Computed values

Calculations on the zinc–lead neutral-atom pair in isolation (lowest electronic state found, relative to the separate atoms) with scalar-relativistic ωB97M-V (remark: not checked against measurements) yield an interatomic potential at 0.35 Å of 8567.8 eV, an interatomic potential at 0.4 Å of 5892.4 eV, an interatomic potential at 0.45 Å of 4172.2 eV, an interatomic potential at 0.5 Å of 2991.9 eV, an interatomic potential at 0.6 Å of 1577.7 eV and an interatomic potential at 0.7 Å of 887.8 eV.
With scalar-relativistic Hartree-Fock, we obtain for the iron–xenon neutral-atom pair in isolation (lowest electronic state found, relative to the separate atoms) (remark: not checked against measurements) an interatomic potential at 1.3 Å of 53.43 eV, an interatomic potential at 1.4 Å of 37.56 eV, an interatomic potential at 1.5 Å of 26.79 eV, an interatomic potential at 1.6 Å of 19.14 eV, an interatomic potential at 1.8 Å of 10.30 eV and an interatomic potential at 2 Å of 6.097 eV.
With scalar-relativistic MP2, we obtain for the zirconium–indium neutral-atom pair in isolation (lowest electronic state found, relative to the separate atoms) (remark: not checked against measurements; less sure, as one determinant describes the pair poorly) an interatomic potential at 1.8 Å of 9.404 eV and an interatomic potential at 2.6 Å of -1.098 eV.
With scalar-relativistic r2SCAN, we obtain for the calcium–gallium neutral-atom pair in isolation (lowest electronic state found, relative to the separate atoms) (remark: not checked against measurements) an interatomic potential at 0.2 Å of 11412.1 eV, an interatomic potential at 0.25 Å of 6957.9 eV, an interatomic potential at 0.3 Å of 4489.8 eV, an interatomic potential at 0.35 Å of 3058.8 eV, an interatomic potential at 0.4 Å of 2184.1 eV and an interatomic potential at 0.45 Å of 1598.2 eV.
With scalar-relativistic r2SCAN, we obtain for an isolated pair of neutral Al and Tc atoms (lowest electronic state found, relative to the separate atoms) (remark: not checked against measurements) an interatomic potential at 0.2 Å of 10260.0 eV, an interatomic potential at 0.25 Å of 6291.0 eV, an interatomic potential at 0.3 Å of 4106.8 eV, an interatomic potential at 0.35 Å of 2836.7 eV, an interatomic potential at 0.4 Å of 2042.9 eV and an interatomic potential at 0.45 Å of 1483.3 eV.
Calculations on the nitrogen–tin neutral-atom pair in isolation (lowest electronic state found, relative to the separate atoms) with scalar-relativistic CCSD(T) (remark: not checked against measurements) yield an interatomic potential at 1.6 Å of -0.880 eV.
Calculations on the carbon–titanium neutral-atom pair in isolation (lowest electronic state found, relative to the separate atoms) with scalar-relativistic r2SCAN (remark: not checked against measurements; r2SCAN's free Ti atom has a configuration that isn't the lowest in CCSD(T)) yield an interatomic potential at 1.2 Å of 2.126 eV, an interatomic potential at 1.3 Å of -0.974 eV and an interatomic potential at 1.4 Å of -2.723 eV.
With scalar-relativistic r2SCAN, we obtain for the rubidium–molybdenum neutral-atom pair in isolation (lowest electronic state found, relative to the separate atoms) (remark: not checked against measurements) an interatomic potential at 1.4 Å of 38.70 eV, an interatomic potential at 1.5 Å of 26.32 eV, an interatomic potential at 1.6 Å of 18.03 eV, an interatomic potential at 1.8 Å of 8.597 eV, an interatomic potential at 2 Å of 4.290 eV and an interatomic potential at 2.2 Å of 2.165 eV.
With scalar-relativistic PBE0, we obtain for the arsenic–cadmium neutral-atom pair in isolation (lowest electronic state found, relative to the separate atoms) (remark: not checked against measurements) an interatomic potential at 0.7 Å of 754.9 eV, an interatomic potential at 0.8 Å of 467.1 eV, an interatomic potential at 0.9 Å of 290.3 eV, an interatomic potential at 1 Å of 179.3 eV, an interatomic potential at 1.1 Å of 111.9 eV and an interatomic potential at 1.2 Å of 70.89 eV.
With scalar-relativistic MP2, we obtain for the tin–lanthanum neutral-atom pair in isolation (lowest electronic state found, relative to the separate atoms) (remark: not checked against measurements) an interatomic potential at 0.45 Å of 5043.6 eV, an interatomic potential at 0.5 Å of 3703.0 eV, an interatomic potential at 0.6 Å of 2038.3 eV, an interatomic potential at 0.7 Å of 1212.2 eV, an interatomic potential at 0.8 Å of 765.0 eV and an interatomic potential at 0.9 Å of 485.7 eV.
With scalar-relativistic ωB97M-V, we obtain for an isolated pair of neutral Br and Sr atoms (lowest electronic state found, relative to the separate atoms) (remark: not checked against measurements) an interatomic potential at 0.3 Å of 8476.3 eV, an interatomic potential at 0.35 Å of 5733.2 eV, an interatomic potential at 0.4 Å of 3967.8 eV, an interatomic potential at 0.45 Å of 2854.6 eV, an interatomic potential at 0.5 Å of 2130.4 eV and an interatomic potential at 0.6 Å of 1152.2 eV.
With scalar-relativistic Hartree-Fock, we obtain for an isolated pair of neutral Li and V atoms (lowest electronic state found, relative to the separate atoms) (remark: not checked against measurements) an interatomic potential at 0.7 Å of 73.53 eV, an interatomic potential at 0.8 Å of 47.47 eV, an interatomic potential at 0.9 Å of 30.93 eV, an interatomic potential at 1 Å of 20.53 eV, an interatomic potential at 1.1 Å of 13.88 eV and an interatomic potential at 1.2 Å of 9.836 eV.
With scalar-relativistic MP2, we obtain for the scandium–zinc neutral-atom pair in isolation (lowest electronic state found, relative to the separate atoms) (remark: not checked against measurements) an interatomic potential at 1.1 Å of 56.74 eV, an interatomic potential at 1.2 Å of 37.58 eV, an interatomic potential at 1.3 Å of 25.31 eV, an interatomic potential at 1.4 Å of 17.52 eV, an interatomic potential at 1.5 Å of 12.46 eV and an interatomic potential at 1.6 Å of 8.923 eV.
Calculations on the krypton–cadmium neutral-atom pair in isolation (lowest electronic state found, relative to the separate atoms) with scalar-relativistic r2SCAN (remark: not checked against measurements) yield an interatomic potential at 1.3 Å of 58.99 eV, an interatomic potential at 1.4 Å of 40.49 eV, an interatomic potential at 1.5 Å of 28.07 eV, an interatomic potential at 1.6 Å of 19.61 eV, an interatomic potential at 1.8 Å of 9.819 eV and an interatomic potential at 2 Å of 5.097 eV.
With scalar-relativistic MP2, we obtain for the magnesium–indium neutral-atom pair in isolation (lowest electronic state found, relative to the separate atoms) (remark: not checked against measurements) an interatomic potential at 1.1 Å of 66.18 eV, an interatomic potential at 1.2 Å of 43.49 eV, an interatomic potential at 1.3 Å of 29.37 eV, an interatomic potential at 1.4 Å of 20.33 eV, an interatomic potential at 1.5 Å of 14.35 eV and an interatomic potential at 1.6 Å of 10.28 eV.
With scalar-relativistic PBE0, we obtain for the lutetium–platinum neutral-atom pair in isolation (lowest electronic state found, relative to the separate atoms) (remark: not checked against measurements; lacks spin-orbit coupling, which matters here) an interatomic potential at 1.8 Å of 0.322 eV and an interatomic potential at 2 Å of -3.650 eV.
With scalar-relativistic MP2, we obtain for the neon–cesium neutral-atom pair in isolation (lowest electronic state found, relative to the separate atoms) (remark: not checked against measurements) an interatomic potential at 0.6 Å of 624.5 eV, an interatomic potential at 0.7 Å of 390.1 eV, an interatomic potential at 0.8 Å of 242.8 eV, an interatomic potential at 0.9 Å of 150.8 eV, an interatomic potential at 1 Å of 95.66 eV and an interatomic potential at 1.1 Å of 62.78 eV.
With scalar-relativistic CCSD(T), we obtain for the potassium–platinum neutral-atom pair in isolation (lowest electronic state found, relative to the separate atoms) (remark: not checked against measurements) an interatomic potential at 0.4 Å of 3947.0 eV, an interatomic potential at 0.45 Å of 2784.2 eV, an interatomic potential at 0.5 Å of 2012.9 eV, an interatomic potential at 0.6 Å of 1125.0 eV, an interatomic potential at 0.7 Å of 658.4 eV and an interatomic potential at 0.8 Å of 389.0 eV.
With scalar-relativistic ωB97M-V, we obtain for the aluminum–zirconium neutral-atom pair in isolation (lowest electronic state found, relative to the separate atoms) (remark: not checked against measurements) an interatomic potential at 0.5 Å of 1053.3 eV, an interatomic potential at 0.6 Å of 587.5 eV, an interatomic potential at 0.7 Å of 354.1 eV, an interatomic potential at 0.8 Å of 229.9 eV, an interatomic potential at 0.9 Å of 156.2 eV and an interatomic potential at 1 Å of 106.4 eV.
With scalar-relativistic CCSD(T), we obtain for the krypton–indium neutral-atom pair in isolation (lowest electronic state found, relative to the separate atoms) (remark: not checked against measurements) an interatomic potential at 2.6 Å of 0.798 eV, an interatomic potential at 2.8 Å of 0.398 eV, an interatomic potential at 3 Å of 0.185 eV, an interatomic potential at 3.25 Å of 0.055 eV and an interatomic potential at 3.5 Å of 0.000 eV.
With scalar-relativistic MP2, we obtain for the sodium–zinc neutral-atom pair in isolation (lowest electronic state found, relative to the separate atoms) (remark: not checked against measurements) an interatomic potential at 0.45 Å of 894.6 eV, an interatomic potential at 0.5 Å of 657.9 eV, an interatomic potential at 0.6 Å of 378.8 eV, an interatomic potential at 0.7 Å of 233.3 eV, an interatomic potential at 0.8 Å of 144.1 eV and an interatomic potential at 0.9 Å of 87.80 eV.
With scalar-relativistic ωB97M-V, we obtain for the rubidium–iodine neutral-atom pair in isolation (lowest electronic state found, relative to the separate atoms) (remark: not checked against measurements) an interatomic potential at 2.2 Å of 2.158 eV, an interatomic potential at 2.4 Å of -0.779 eV and an interatomic potential at 2.6 Å of -2.363 eV.
With scalar-relativistic MP2, we obtain for the zinc–iridium neutral-atom pair in isolation (lowest electronic state found, relative to the separate atoms) (remark: not checked against measurements) an interatomic potential at 0.9 Å of 274.3 eV.
Calculations on an isolated pair of neutral Sc atoms (lowest electronic state found, relative to the separate atoms) with scalar-relativistic CCSD(T) (remark: not checked against measurements) yield an interatomic potential at 0.25 Å of 5384.7 eV, an interatomic potential at 0.3 Å of 3537.5 eV, an interatomic potential at 0.35 Å of 2414.4 eV, an interatomic potential at 0.4 Å of 1692.0 eV, an interatomic potential at 0.45 Å of 1221.3 eV and an interatomic potential at 0.5 Å of 909.3 eV.